DFT results

r2SCANh gives Cd5BeS3Te3 (Cm, no. 8) (-2.4% biaxial strain in the (001) plane) a calculated minimum vertical band gap of 1.675 eV.
r2SCAN meta-GGA gives YSeS (Cm, no. 8) an atomic volume of 24.8 Å^3/atom.